DFT results

Q: What does r2SCAN give for SrBi₂Te₄ (strontium bismuth telluride) in R3̄m, no. 166?
A: The atomic volume is 37.0 Å³/atom.

Q: What does r²SCAN+rVV10 give for Bi₂Te₅O₁₃ in P1̄, no. 2?
A: The total (electronic + ionic) dielectric constant is 19.9.

Task: estimate the linear response in r²SCAN result for LiN₂ (lithium nitride) in P6₃/mmc, no. 194.
Answer: electron-phonon coupling constant λ 0.34

Experimentally, SrUO4 (R-3m) has a formation enthalpy of -1989.6 kJ/mol (α, 298.15 K, critically selected value from earlier measurements).
Task: estimate the r²SCAN+rVV10 result for rhombohedral strontium uranate.
Answer: ΔHf -3.50 eV per atom

Q: What does r2SCAN give for Ca₂Pd₃Ge₄ (calcium palladium germanide) in Cmce, no. 64?
A: The ΔHf is -0.61 eV per atom.

Q: What does r2SCAN give for CaGe(BO₃)₂ in R3̄, no. 148?
A: The D_calc is 3.82 g/cc, the energy above the lowest-energy combination of other phases is 6 meV per atom and the crystal binding energy relative to isolated atoms is 6.14 eV per atom.

Q: What does r2SCAN give for intermetallic CuAuSn in Pnma, no. 62?
A: The calculated band gap Eg is 0.00 eV.

Task: estimate the r2SCAN result for rubidium auride in P4₂/mmc, no. 131 (remark: the magnetic order is undecided).
Answer: magnetic moment per atom 0.05 μB per atom

Task: estimate the r²SCAN+rVV10 result for RuAs in Pnma.
Answer: highest magnetic moment on any atom 0.32 Bohr magnetons, magnetization 0.00 T, absolute value of the spin polarization at EF 0.0 % and E(lowest non-FM order) − E(FM) -12.9 meV per magnetic atom

Q: What does Boltzmann equation in PET-OMat, on a structure that the potential relaxed and DFT didn't give for BaPr₂Zn₄S₈ (barium praseodymium zinc sulfide) in P2/m, no. 10 (temperature: 300)?
A: The average κL at room temperature (MLIP, BTE) is 1.50 W/mK, the highest principal lattice thermal conductivity at room temperature from the Peierls–Boltzmann equation with a machine-learned force field is 1.97 W/mK, the lattice thermal conductivity along the least conductive direction at room temperature (BTE, machine-learned potential) is 0.87 W/mK, the anisotropy factor κ_lat(max)/κ_lat(min) at room temperature from the BTE with MLIP force constants is 2.28, the average isotopically pure lattice thermal conductivity at room temperature (BTE, machine-learning potential) is 1.51 W/mK and the average phonon linewidth-to-frequency ratio at room temperature from the Boltzmann transport equation with a machine-learned interatomic potential is 5.0 %.

Q: What does Boltzmann equation in PET-OMat, on a structure that the potential relaxed and DFT didn't give for SmVO4 in I41/amd (temperature: 300)?
A: The relative coherence contribution to the lattice thermal conductivity at room temperature (BTE, machine-learned potential) is 5 %, the 4ph share of the total scattering rate of heat-carrying phonons at room temperature (phonon BTE with an ML potential) is 8 % and the thermal-conductivity-weighted median phonon mean free path at room temperature from the BTE with a machine-learning interatomic potential is 32.5 nm.

Task: estimate the r2SCAN result for Sr₂TiSnO₆ (strontium titanium tin oxide) in P2₁/c, no. 14.
Answer: D_calc 5.78 g/cc and crystal binding energy relative to isolated atoms 5.82 eV per atom

Q: What does r2SCAN give for intermetallic BaNi₂Sn in P6₃/mmc, no. 194?
A: The atomic volume is 23.3 Å³/atom.

Task: estimate the r²SCAN, at 0 K, by one route result for Mg₂GaNbO₆ (magnesium gallium niobium oxide) in R3, no. 146.
Answer: spontaneous polarization 92.2 μC/cm²

Task: estimate the DD-RSH-CAM with spin-orbit coupling result for bismuth tribromide in R3̄c, no. 167.
Answer: calculated band gap Eg 1.78 eV

Task: estimate the r2SCAN result for Rh₂As (rhodium arsenide) in Fm3̄m, no. 225.
Answer: spectrally averaged (700–1350 nm) volume-normalised absorption of a small nanosphere in water 7.9 μm² per μm³ and spectrally averaged (400–700 nm) volume-normalised absorption of a small nanosphere in water 17.7 μm² per μm³

Task: estimate the r2SCAN result for YIrGe₂ (yttrium iridium germanide) in Immm, no. 71.
Answer: √⟨v_F²⟩ 5.20 10⁵ m/s

Task: estimate the r2SCAN result for Li2ZrF6 in C2/c.
Answer: total (electronic + ionic) dielectric constant 10.7

Q: What does r2SCAN give for BaBr2O4 in C2/m?
A: The total (electronic + ionic) dielectric constant is 7.6.

Q: What does r²SCAN, for the best-conducting or the mean polarisation give for intermetallic Rh₅Cd₂In₃₇ in P422, no. 89 (wavelength: 633, thickness: 10)?
A: The lowest plasmon energy ħω_p (highest-conductivity or averaged polarization) is 12.44 eV.

Task: estimate the r²SCAN+rVV10 result for AgAu(SeO₄)₂ in P1, no. 1.
Answer: magnetic moment per atom 0.00 μB per atom

Q: What does r²SCAN+rVV10 give for CsRb₂I₆Br in C2/m, no. 12?
A: The calculated band gap Eg is 1.82 eV.

Task: estimate the r²SCAN with spin-orbit coupling result for Li₂HgI₄ (lithium mercury iodide) in I4̄, no. 82.
Answer: proportion of conduction band edge spin polarization along one axis, r2SCAN meta-GGA 50 %, conduction-band-edge spin splitting calculated with r²SCAN 2 meV, VB-edge spin splitting Δv from r2SCAN 0.000 meV, spin-orbit split-off energy ΔSO (r2SCAN) 0.911 eV and linear-in-k spin-splitting parameter of the conduction band edge from r²SCAN 0.11 eV Å

Task: estimate the r2SCAN result for Sc₇Zr₃Si₆ (scandium zirconium silicide) in P6̄2m, no. 189.
Answer: √⟨v_F²⟩ 1.66 10⁵ m/s